DFT results

We ran DFT-r2SCAN on a Zn atom (bonded to 3 O and 1 H; to 3 O without the defect; 1.95 Å from the defect) at interstitial H (charge -1; as H on metal; nearest metals Zn at 1.6 Å, Zn at 1.8 Å, Zn at 1.9 Å, Zn at 3.3 Å and Zn at 3.4 Å) in a-GaZnO (Ga:Zn = 1:5) (remark: not checked against measurements; a learned potential made the glass; usually not the lowest form at this charge; without the cell's charged background, about 0.2 eV higher per unit of positive charge; with the core hole its sign may differ) and found that its initial-state Zn 1s binding-energy shift (relative to its element's mean in the defect-free film) is 0.10 eV and its initial-state Zn 1s binding-energy shift (relative to the same atom without the defect) is -0.45 eV.
When the V_La–F_O pair in hexagonal lanthanum oxide (in its lowest form at each charge) is calculated with DD-r2SCAN (remark: not checked against measurements), the relaxation volume (charge -4, Fermi level at the valence band top) is 12.3 Å³, the relaxation volume (charge -4, Fermi level at the conduction band bottom) is 10.4 Å³, the slope of the formation energy with tensile biaxial strain in the (001) plane (charge -4, Fermi level at the valence band top) is -234 meV/%, the slope of the formation energy with tensile strain under uniaxial stress along [100] (charge -4, Fermi level at the valence band top, minimum over orientations) is -53 meV/% and the slope of the formation energy with tensile strain under uniaxial stress along [100] (charge -4, Fermi level at the valence band top, maximum over orientations) is -41 meV/%.
When adsorbed H2O on a bare β-Ga2O3 (010) surface (coverage 0.73 per nm², intact) is calculated with RPBE-D3//r2SCAN+rVV10 (remark: the surface is metastable, as it has a lower form), the adsorption energy (negative if bound) is -1.33 eV.
When perovskite-phase SrHfO3 with 1 calcium substituted for hafnium and 1 oxygen vacancy for every 8 formula units (lowest arrangement found, stress-free, space group P1, pseudocubic axes a ≤ b ≤ c) is calculated with DFT (LDA) (remark: not checked against measurements), the lattice constant a is 4.042 Å, the lattice constant b is 4.060 Å, the lattice constant c is 4.061 Å, the volume per formula unit is 66.64 Å³, the mean bond angle at the anions that join octahedra is 154.6 degrees and the largest deviation of a cell angle from 90° is 0.6 degrees.
We ran LAK with a full core hole on r2SCAN geometries on an O atom (neighbours Ga at 1.85 Å (which has 4 O), Zn at 2.05 Å (4 O), Zn at 2.13 Å (5 O), In at 2.15 Å (5 O); 3.01 Å from the defect) at an O vacancy (charge 0; the missing O was bonded to 1 In, 1 Ga and 1 Zn; nearest metals Ga at 1.8 Å, In at 2.1 Å, Zn at 2.4 Å, Ga at 2.8 Å and Ga at 3.2 Å) in amorphous-phase InGaZnO4 (remark: such values missed their lab check; a learned potential made the glass; it may ionize in a larger cell) and found that its shift of the onset of the O K-edge absorption (relative to the same atom without the defect) is -0.06 eV and its shift of the centroid of the O K-edge absorption (relative to the same atom without the defect) is 0.01 eV.
When the gas-phase dissociation LaH(vinyl)2⁻ → LaH(vinyl)⁻ + C2H3 is calculated with ωB97M-V//ωB97X-D3(BJ) (remark: not checked against measurements), the dissociation energy at 0 K is 3.26 eV.
We ran DFT-PBEsol on the 180° DW on (10-10) in wurtzite-type AlN (the zigzag inversion boundary IDB*) (remark: not checked against measurements) and found that its wall energy is 252.2 mJ/m², its barrier for the whole wall to move one step is 491.5 mJ/m² and its change in polarization across the wall is 267.3 μC/cm².
When a free-standing (110) film of 4 cation layers cut from rutile (P42/mnm) TiO2 (2×1 cell, with 2 NH3 taken up on each face per 38 Å² cell) is calculated with one-shot HSE06 on r2SCAN+rVV10 orbitals and geometries (remark: not checked against measurements), the surface energy (mean of both faces, relative to the crystal and free NH3 at 0 K) is 0.0 J/m² and the energy change from the bare film (per NH3 taken up, negative if favorable) is -0.564 eV.
We ran r2SCAN on r2SCAN+rVV10 geometries on the reaction Al-O + NH3 → Al-NH2 + H-O of one molecule with one Al-O bond in vitreous Al2O3 (lowest found in a search over such bonds) (remark: barely checked against measurements; a learned potential made the glass; probably about 0.2 eV too low, to judge by coupled cluster on molecules; the search is unsure in glasses with a metal; the molecule may have easier ways to react; includes a lasting rearrangement of the glass) and found that its transition-state energy (relative to the free gas and the empty glass) is 0.68 eV.
When the gas-phase reaction PMe2(NHtBu) → PMe2 + NHtBu is calculated with CCSD(T)//PBE0-D3(BJ) (remark: not checked against measurements), the bond dissociation enthalpy at 298 K is 316.3 kJ/mol.
We ran r2SCAN+rVV10 on a surface Rh atom (bonded to 9 Rh, and to Cl of the adsorbate; level with the adsorbate-free surface's top heavy atom; one of 6 alike) beside the adsorbed product of the step MoO2Cl* → MoO2* + Cl* (earlier: MoO2Cl2 dissociates at its bond to Cl) on bare Rh(111) slab (coverage 1.01 per nm²) (remark: the product may have lower forms) and found that its shortest bond length Rh-Rh is 2.62 Å, its longest bond length Rh-Rh is 2.74 Å and its bond length Rh-Cl (to the adsorbate) is 2.44 Å.
When Si:Hf0.5Zr0.5O2, monoclinic P21/c, with Si on 3.12% of cation sites and uncompensated V_O on 1.56% of O sites (stress-free, one quasi-random Zr16Hf15SiO63 cell) is calculated with r2SCAN+rVV10, the mean Born effective charge of Si is 4.12 e, the mean Born effective charge of Hf is 5.21 e, the mean Born effective charge of Zr is 5.11 e and the mean Born effective charge of O is -2.60 e.